Simulation summary

Compound  Symmetry  System  observed  Theory  Result
TeAsBr  P3m1  -  -  HSE06+D3  calculated density 5.510 g cm⁻³; mean nearest-neighbor separation 2.791 Å; lattice constant a 3.921 Å; lattice constant c 6.393 Å; minimum nearest-neighbour distance for Te 2.751 Å
orthorhombic Au5 Cr1  Cmmm  [010] axis strained uniaxially by -3.6%  -  PET-OMat-S (machine-learned potential)  V/N 17.4 Å3/atom
cubic Fe1 Ni1  Pm-3m  -  Fe0.5Ni0.5 (alloy, Fm-3m): ordered moment 2.54 μB (single crystal, for Fe, 300 K, disordered, neutron scattering)  WC  DOS within ~0.2 eV of EF 1.615 states/eV per atom; mean carrier speed at the Fermi energy 2.621 10⁵ m/s; spin polarisation of the electronic states near the Fermi level -78.99 %; maximum site-projected spin moment 2.781 Bohr magnetons
trigonal Fe2Si (diiron silicide)  P-3m1  [0001] axis strained uniaxially by -0.8%  -  HSE12  total magnetic moment per atom 1.55 μ_B/atom